Computed values

4H-SiC, chlorine–vacancy defect pair (Cl_C–V_Si), 4H polytype, charge +2, spin 3/2, on the hexagonal site of Si and the quasi-cubic site of C, about Cs symmetry, nucleus: C with 4 Si at 1.88 to 1.89 Å, 2.9 Å from the atom with the most spin, mean of 3 alike by r2SCAN on HSE06 geometries (remark: a state with opposed spins is lower; the ground state is unsure; in a test radical the isotropic part was over 25% off the all-electron value) => isotropic ¹³C hyperfine coupling a 6.79 MHz, axial ¹³C hyperfine coupling b (A∥ = a + 2b) 1.67 MHz
an O vacancy with added H near the interface of amorphous SiO2 on amorphous InGaZnO4, 0.3 Å into the amorphous SiO2 from interface 1 by HSE06 (remark: one site in one model; the passivant doesn't stay bonded at the defect; its depth differs with its charge; this method missed its lab check) => transition level above valence band of amorphous InGaZnO4 (+3/+1) 2.11 eV
GaN (P63mc), Sn on N's site at the extrinsic stacking fault on (0001), charge -1 by r2SCAN => Bader charge of Sn (on the site nearest the fault plane) -0.54 e, distance from Sn to its nearest atom (on the site nearest the fault plane) 2.326 Å, Bader charge of Sn (far from the fault) -0.59 e, distance from Sn to its nearest atom (far from the fault) 2.331 Å
amorphous Al2O3 with 7.2 OH groups/nm², I atom (in I3Si; bonded to Si; one of 3 alike) of reacted SiI4 (split into I3Si (on O) and I (with no bond to the surface)), 0.90 nm⁻² coverage by r2SCAN+rVV10 (remark: one small patch, and a learned potential made the glass; the surface is metastable, as it has a lower form; other products may be lower) => bond length I-Si 2.41 Å, height above the adsorbate-free surface's top heavy atom 0.5 Å
fragmentation of gas-phase Pt(C2H4)(CO)2⁺ to C2H4⁺ and neutral Pt(CO)2 by ωB97M-V//ωB97X-D3(BJ) (remark: not checked against measurements) => dissociation energy at 0 K 3.07 eV
isolated neutral Cl–Pd atom pair, lowest-energy electronic solution found, classical scattering integral over the repulsive part of the pair potential, energy as E_CM by scalar-relativistic MP2 (remark: not checked against measurements) => momentum-transfer cross section (at 100 eV) 3.72 Å², momentum-transfer cross section (at 300 eV) 2.36 Å², momentum-transfer cross section (at 1000 eV) 1.27 Å², momentum-transfer cross section (at 3000 eV) 0.618 Å²
isolated neutral B–Mn atom pair, lowest state identified, spin-unrestricted SCF by scalar-relativistic CCSD(T) (remark: unlike r2SCAN's) => net number of unpaired spins (0.6 Å apart) 0.00
amorphous Ta2O5 with 4.7 OH per nm², reaction [C2H5O]* + MoO2Cl2 → Cl* + [C2H5O]MoO2Cl at a full inhibitor layer of ethanol (bound by EtOH + OH* → C2H5O* + H2O; 4.7 per nm²), less one molecule per cell,, 1.27 nm² cell by HSE06-D3(BJ)//r2SCAN+rVV10 (remark: not checked against measurements; in the adsorbed product the ligand only bridges to the surface; one patch of a glass that a learned potential made; the slab has a lower form) => reaction energy (from the separated reactants to the adsorbed products) -0.85 eV
gas-phase dissociative ionization e⁻ + InH2(NMe3) → InH(NMe3) + H⁺ + 2 e⁻ by r2SCAN-D4//ωB97X-D3(BJ) (remark: not checked against measurements) => thermochemical threshold energy at 0 K 15.39 eV
Bi adatom on a free-standing 1T-HfSe2 monolayer with a nearest-neighbour Se divacancy across the layer, one vacancy in the top and one in the bottom face, relaxed adsorption geometry by r2SCAN+rVV10 (remark: the spin state depends on the k-mesh) => Hirshfeld moment of Bi 0.00 μB, net spin moment 1 μB
W(110) (clean surface), reaction [C5H14NSi]* + HfCp2Cl2 → Cl* + [C5H14NSi]Hf(C5H5)2Cl* (HfCp2Cl2 = dichlorobis(cyclopentadienyl)hafnium) at a full inhibitor layer of (dimethylamino)trimethylsilane (bound by SiMe3(NMe2) → SiC5H14N* + ½ H2; 2.0 per nm²), cell footprint 1.48 nm², gas pressure set to 10 Pa by transition-state theory on rev-vdW-DF2//r2SCAN+rVV10 (remark: not checked against measurements; the top may be a constrained point on the way into the layer; with estimated vibrations) => log10 of the rate constant of the reaction from the adsorbed state in s⁻¹ (250 °C) 0.0
one lead atom on a free-standing graphene sheet with a double-vacancy defect by HSE06+rVV10 on r2SCAN+rVV10 geometries (remark: not checked against measurements; the highest hop lies on one face, not in the crossing; leaving the opening costs more) => barrier to pass through the sheet from its deepest site 1.20 eV
gaseous [LiBr]2, name: lithium bromide dimer by PBE0-D3(BJ)//ωB97X-D3(BJ) (remark: not checked against measurements) => vertical ionization energy 9.59 eV, adiabatic ionization energy 8.77 eV, vertical electron affinity 0.24 eV, adiabatic electron affinity (the anion is rearranged) 0.32 eV, anion vertical detachment energy (the anion is rearranged) 1.56 eV
V2AlC (P63/mmc), Co migration by the vacancy mechanism, on Al's site, paired with a vacancy of Al by r2SCAN (remark: not checked against measurements; activation energies built on it missed their lab check) => migration barrier (within the (001) plane) 1.02 eV, top of the highest hop in which the guest moves (above the lowest guest-vacancy pair) 1.02 eV
gas-phase reaction WF6 + Si(NH2)4 → W(NH2)F5 + SiF(NH2)3, second reactant: a molecular model of an amino group; surface modeled: silicon nitride by PW6B95-D3(BJ)//ωB97X-D3(BJ) (remark: not checked against measurements; part of the path wasn't followed, so the barrier may be higher) => transition-state enthalpy at 298 K (relative to the separated reactants, singlet path) 25.8 kJ/mol
thermal atomic layer deposition of rhodium on the Rh(111) surface with Rh(Me-amd)(CO)2 followed by O2 and then H2, doses: 10 Pa for 2 s then 100 Pa for 10 s then 100 Pa for 10 s, with 5 s purges, Me-amd: N,N'-dimethylacetamidinate by a mean-field microkinetic model on RPBE//rev-vdW-DF2 (worse than guessing on published processes) (remark: this model missed its lab check; depends on steps whose barriers are unknown; the model has no sink for the precursor's carbon, so any that stays limits growth; no sign that the precursor is stable; the window has gaps; near this end, the outcome rests on a by-product's vapour pressure, which is very unsure; near this end, growth that counts as self-limited may still rise with the dose) => highest temperature of the ALD window (scanned from 50 to 400 °C) 325 °C
unsupported (-201) thin film of β-phase (C2/m) Ga2O3 with a thickness of 6 cation layers, indexed with a = 12.2 Å, b = 3.0 Å, c = 5.8 Å, (2×1) slab, each surface with 6 adsorbed H2O per 45 Å² by r2SCAN+rVV10 (remark: not checked against measurements) => mean bond length in cation layer 1 (counted from the surface, mean of both faces) 1.926 Å, mean bond length in cation layer 2 (counted from the surface, mean of both faces) 1.928 Å, mean bond length in cation layer 3 (counted from the surface, mean of both faces) 1.931 Å
1H-WS2 monolayer, free-standing, with one top-side S point vacancy and one Fe atom by r2SCAN+rVV10 (remark: this method missed its lab check) => binding energy (at its deepest site, against the free atom, positive if bound) 3.63 eV, energy relative to the free atom (at the transition state for passing through) 0.56 eV, energy relative to bulk Fe (at its deepest site) 1.26 eV, energy relative to bulk Fe (at the transition state for passing through) 5.44 eV, energy relative to an adatom on the pristine sheet (at its deepest site) -1.97 eV, energy relative to an adatom on the pristine sheet (at the transition state for passing through) 2.21 eV
CaHfO3 crystallized in a perovskite lattice, biaxially strained (001) film, ε = +3%, space group P21/m, pseudo-cubic frame with a ≤ b by r2SCAN+rVV10 (remark: not checked against measurements) => lattice constant a 4.096 Å, lattice constant b 4.096 Å, lattice constant c 3.915 Å, volume per formula unit 65.64 Å³, mean bond angle at the anions that join octahedra 147.3 degrees, largest deviation of a cell angle from 90° 1.9 degrees
amorphous mixed oxide of indium, gallium and zinc in the atomic proportions 10:1:1, O atom (bonded to 4 In at 2.10 to 2.20 Å), quenched sample no. 1, free of defects by HSE06 on r2SCAN geometries (remark: such values missed their lab check; a learned potential made the glass) => quadrupole coupling C_Q of ¹⁷O 2.58 MHz
Si-O bond breaking by HF2⁻(aq) in SiO2 modeled as a Si(OH)3-OSiH3 cluster, associative attack at 1 molar etchant, with 3 more water molecules included explicitly by B3LYP-D4/C-PCM (remark: this method missed its lab check) => Gibbs energy rise at 25 °C (between the two points that set ωB97M-V's barrier) 51.4 kJ/mol
Σ21 (111) twist grain boundary in fcc Al by r2SCAN (remark: not checked against measurements) => work of separation 1.52 J/m²
sphalerite-structure AlN:(Zn,Hf) with 8.33 at.% Zn and 8.33 at.% Hf relative to all cations, σ = 0, single SQS configuration, Al40Zn4Hf4N48 by r2SCAN+rVV10 (remark: the same calculation in HSE06 missed its lab check) => computed band gap (counting any defect levels) 2.37 eV
Si2H6* on Si-terminated CoSi2(111) by detailed balance with unit sticking on optB88-vdW//rev-vdW-DF2 (remark: the same calculation in rev-vdW-DF2 missed its lab check on binding energies; an adsorbed state has a lower form, perhaps behind a barrier) => log10 of the desorption rate constant in s⁻¹ (200 °C) 11.0, log10 of the desorption rate constant in s⁻¹ (300 °C) 11.6, log10 of the desorption rate constant in s⁻¹ (400 °C) 12.0
ZnSe, arsenic atom occupying a zinc lattice site by r2SCAN => unpaired electrons (charge +2) 1, unpaired electrons (charge +1) 0.0, unpaired electrons (charge 0) 1, unpaired electrons (charge -1) 0.0, local moment on the As atom (charge +2, in its PAW sphere) 0.07 μB, local moment on the As atom (charge 0, in its PAW sphere) 0.35 μB
amorphous mixed oxide of indium, gallium and zinc in the atomic proportions 1:1:4, O atom (neighbours Zn at 1.87 Å (which has 3 O), Zn at 2.02 Å (5 O), Zn at 2.06 Å (4 O), Zn at 2.14 Å (5 O)), pristine, quenched model 1, 1 eV broadening, energies calibrated against the measured ZnO peak by r2SCAN with half a core hole (remark: not checked against measurements; a learned potential made the glass) => peak cross-section of the O K-edge absorption (1st of 4 peaks) 0.97 Mb, peak cross-section of the O K-edge absorption (2nd of 4 peaks) 0.91 Mb, peak cross-section of the O K-edge absorption (3rd of 4 peaks) 0.93 Mb, peak cross-section of the O K-edge absorption (4th of 4 peaks) 0.56 Mb
gas-phase reaction BMe2(OEt) → BMe(OEt) + Me by a collision-limit estimate on CCSD(T)//PBE0-D3(BJ) (remark: not checked against measurements) => log10 of an upper bound on the high-pressure rate constant in s⁻¹ (200 °C) -27.9, log10 of an upper bound on the high-pressure rate constant in s⁻¹ (300 °C) -19.7, log10 of an upper bound on the high-pressure rate constant in s⁻¹ (400 °C) -14.0
the reaction CH3C(CH2)CH2* → tmm* + H* on Cu(111), tmm: trimethylenemethane by RPBE//rev-vdW-DF2 (remark: not checked against measurements) => reaction energy (each species adsorbed separately) 0.57 eV
a-InGaZnO4 obtained at a quenching rate of 3 K ps⁻¹, O atom (bonded to 1 In and 2 Ga; 3.53 Å from the defect) at interstitial H (charge +1; as a hydroxyl; nearest metals Zn at 2.4 Å, In at 2.6 Å, In at 2.7 Å, Zn at 2.9 Å and Zn at 3.0 Å) by HSE06 on r2SCAN geometries (remark: such values missed their lab check; a learned potential made the glass) => quadrupole coupling C_Q of ¹⁷O 4.51 MHz
bare, unpassivated (100) TiN, C atom (bonded to 3 H and N; one of 8 alike) of intact adsorbed Hf(NMe2)4, 0.86 nm⁻² coverage by r2SCAN on r2SCAN+rVV10 geometries => Bader charge of C (ground state) 0.40 e, range of the initial-state C 1s shifts over the like atoms (highest less lowest) 0.47 eV
IrF6 adsorbed on Ir(111) precovered with 5.8 CH3 per nm², 1.03 nm² cell by r2SCAN+rVV10//rev-vdW-DF2 (remark: the same calculation in rev-vdW-DF2 missed its lab check on clean surfaces) => adsorption energy (negative if bound) -3.32 eV, change in adsorption energy from the clean surface (positive if weaker) -0.41 eV
O_i in a-In-Ga-Zn-O (In:Ga:Zn = 1:3:6), E_F = E_CBM, μ_O = ½E(O2), peroxide site, bond lengths at q = 0: O(1)–Ga 1.88 Å, O(1)–Zn 2.04 Å, O(2)–Ga 1.99 Å, O(2)–Zn 2.00 Å by DD-PBE0 (remark: a learned potential made the glass; not checked against measurements, and a related check on crystals missed; one site in one model) => formation energy (charge 0) 1.22 eV, formation energy (charge -2) -1.83 eV